Simulation summary

Calculations on Cd_Sn in rutile SnO2 in P42/mnm (charge +1, spin 3/2, about C1 symmetry, nucleus: Sn with 6 O at 2.01 to 2.11 Å, 2.11 Å from the atom with the most spin, mean of 2 alike) with DFT-HSE06 (remark: the isotropic part lacks core polarization) yield a ¹¹⁹Sn isotropic hyperfine parameter of 85.6 MHz and an axial component b of the tin-119 hyperfine tensor (A∥ = A_iso + 2b) of 1.70 MHz.